First-principles data

rhombohedral ScSb3S6 (R-3, #148)
functional: r²SCAN
mean electronic relative permittivity: 8.591
long-wavelength refractive index (mean over directions): 2.931

trigonal CsAgSnCl6 (P312, #149), +6.75% shear deformation between [11-20] and [1-100]
functional: SOGGA11
mean electronic relative permittivity: 2.555
long-wavelength refractive index (mean over directions): 1.598